First-principles data

[rev-vdW-DF2] WMo3Se8 (#187): E_f = -0.65 eV/atom
[r2SCAN+U+rVV10] NiO(OH) (#8): largest local moment = 1.00 μB, magnetic polarization J = 0.36 T, ferromagnetic stabilization energy relative to the lowest competing magnetic order = 3 meV per magnetic atom
[r2SCAN meta-GGA] Ta2WRe (110) surface (#225): work function = 4.73 eV
[r2SCAN0] Pd8Pt7WF48 (#148) (remark: the magnetic order is undecided): net spin moment = 0.22 Bohr magnetons per atom
[r2SCAN meta-GGA] Zr3NiB3 (#63): E_f = -0.62 eV/atom
[HSE06 hybrid DFT] Ca2Ga2GeO7 (#4): calculated band gap = 4.96 eV
[r2SCAN meta-GGA] Zr3TaN4 (#221): density = 9.09 g/cc, decomposition energy (negative if stable) = 121 meV per atom, cohesive energy of the solid = 7.21 eV/atom, electronic DOS g(E_F) = 0.36 per eV per atom
[r2SCAN meta-GGA] Th2Cu7Ga3 (#10): atomic volume = 16.0 Å³/atom